{"formula": "single-atom Ag on a free-standing graphene monolayer with a C divacancy", "case": "where it lands", "xc": "r2SCAN+rVV10", "net Bader charge of Ag [e]": 0.50, "m_Hirshfeld(Ag) [Bohr magnetons]": 0.00, "total magnetic moment [Bohr magnetons]": 0, "minimum Ag–C distance [Å]": 2.49}